Calculations on CuGaSiSe4 (Aem2) with DFT-LDA (remark: doubtful: it includes the strain energy of another functional's geometry) yield an enthalpy of formation of -0.36 eV/atom.
With HSE12s, we obtain for PdAl2 (Fm-3m) (-1% biaxial strain in the (110) plane) an average DOS within approximately ±0.2 eV of the Fermi level of 0.327 states/eV per atom, an average vF of 12.40 10⁵ m/s, a strain energy of 2.245 meV per atom and a mean in-plane normal stress in the tension-positive convention of -2.016 GPa.
With HSE, we obtain for PbNb₂O₆ (lead niobate) (Pmma) (on the lattice of BaNb2O6) a calculated direct band gap of 3.612 eV and a median optical transition energy of 6.725 eV.
With PET-MAD-S 1.6 (machine-learned potential), we obtain for the rubidium copper fluoride RbCuF₆ (R3̄) a K0 of 17 GPa.
With MACE-MPA-0 (machine-learned potential), we obtain for Cd1 Ge1 O4 Tl2 (I4̄) (remark: without LO-TO splitting) a highest optical phonon frequency at Γ of 688 cm^-1.
With BEEF-vdW, we obtain for S4 Sn2 Te2 Zr1 (P3̄m1) (-0.75% uniaxial strain along [11-20]) an average DOS within approximately ±0.2 eV of the Fermi level of 0.297 states/eV per atom.
With rVV10, we obtain for As1 Sb2 Te4 (R3̄m) (remark: without LO-TO splitting) a highest optical phonon frequency at Γ of 142 cm^-1.
With GGA-PBEsol, we obtain for F6 Ge1 Li1 Rb1 (P312) a GH of 14.08 GPa, an aggregate Young's modulus Y (VRH) of 36.49 GPa, a single-crystal elastic constant C11 of 51.40 GPa, a single-crystal elastic constant C12 of 21.44 GPa and a single-crystal elastic constant C13 of 18.72 GPa.